Task: estimate the DFT (r2SCAN) result for diffusive transport of phosphorus along the Σ3[1-10](111) symmetric tilt GB in iridium (fcc) (remark: this method missed its lab check).
Answer: segregation energy, E_seg, with respect to the most stable bulk site in Ir (negative for attraction) -0.18 eV